First-principles data

formula & symmetry & system & theory & density of states within about 0.4 eV of the Fermi energy [states/eV per atom] \\
\hline
TiMo3Se8 & Pmm2, No. 25 & neutral V_{Se} (site 3 of 4), cell size N_atoms = 48 & r2SCAN & 0.353 \\
YSc2Pd4Zn & R-3m, No. 166 & Ga_{Zn}, 1 in every 4 substituted & HSE06 & 0.494 \\
Ta4MoSSe9 & Cm, No. 8 & As_{Se} (site 9 of 9), 1 in every 27 substituted & rVV10 & 0.651 \\
Sr6TaO8 & Fm-3m, No. 225 & - & TASK & 0.197 \\